{"formula": "the reaction CH3OH* → CH3O* + H* on Rh(111) precovered with 3.0 CH2CHCH2 per nm²", "case": "1.01 nm² cell", "xc": "optB88-vdW//rev-vdW-DF2", "remark": "the same calculation in rev-vdW-DF2 missed its lab check on clean surfaces' barriers; any barrier to entering the layer is left out", "transition-state energy referenced to the vapour-phase reactant [eV]": 0.14}